The (001) surface of VCr2Pt8 in Immm (5.8 Å film) was studied in MACE-MPA-0 (machine-learned potential), where its surface energy equals 1.83 J/m2.
Within PET-OMat-S (machine-learned potential), the (100) surface plane of Mn-Rh-Cu compound MnRh₅Cu₂ in I4/mmm (t_film = 3.8 Å) is found to have a surface energy of 2.17 J/m2.
Within PBEsol+SOC, the (110) surface of TaRuFeAl in F-43m (4.2 Å film) (remark: doubtful: it includes the strain energy of another functional's geometry) is found to have a surface energy of 2.79 J/m2.
The (100) surface of Fe2Pd6Cu in Fmmm (7.8 Å film) was studied in PBEsol, where its surface energy equals 1.95 J/m2.
Within GAM, the (0001) surface plane of Ti-V-Mo compound Ti₂VMo₂ in R-3m (t_film = 13.5 Å) (remark: doubtful: it includes the strain energy of another functional's geometry) is found to have a surface energy of 2.97 J/m2.
The (100) surface plane of gallium aluminum oxide Ga₂Al₃O₈ in C2/m (t_film = 4.5 Å) was studied in HSE06 (remark: doubtful: it includes the strain energy of another functional's geometry), where its surface energy equals 1.11 J/m2.
Within r²SCAN, the (110) surface plane of gold nickel antimonide AuNiSb in F-43m (t_film = 10.6 Å) is found to have a surface energy of 0.94 J/m2.
Within OFR2, the (001) surface plane of calcium bismuth oxide CaBi₂O₄ in C2/m (t_film = 18.3 Å) (remark: doubtful: it includes the strain energy of another functional's geometry) is found to have a surface energy of 0.28 J/m2.
Within PBEsol, the (010) surface plane of Mn-Fe-Co compound Mn₅FeCo₆ in Cmmm (t_film = 11.9 Å) is found to have a surface energy of 2.80 J/m2.
Within MEAM (force field), the (010) surface of V4Pd in Fmmm (4.2 Å film) is found to have a surface energy of 2.50 J/m2.
The (10-10) surface plane of scandium zinc telluride Sc₆ZnTe₂ in P-62m (t_film = 6.7 Å) was studied in BEEF-vdW (remark: doubtful: it includes the strain energy of another functional's geometry), where its surface energy equals 0.90 J/m2.
The (11-20) surface plane of Pd-Ni-Cu-In compound PdNiCuIn₂ in P3m1 (t_film = 6.4 Å) was studied in MACE-MPA-0 (machine-learned potential), where its surface energy equals 0.88 J/m2.
The (0001) surface plane of Mo-Pd compound MoPd₂ in R-3m (t_film = 13.5 Å) was studied in HSE06 (remark: doubtful: it includes the strain energy of another functional's geometry), where its surface energy equals 0.99 J/m2.
Within LDA, the (100) surface of WZnAl2 in I-4m2 (3.7 Å film) (remark: doubtful: it includes the strain energy of another functional's geometry) is found to have a surface energy of 2.39 J/m2.
Within EAM (force field), the (101) surface plane of Au-Ag compound AuAg₅ in P4/mmm (t_film = 11.2 Å) is found to have a surface energy of 1.08 J/m2.
D0a Cu₃Ti (100) (t_film = 4.3 Å) was studied in EAM (force field), where its surface energy equals 1.54 J/m2.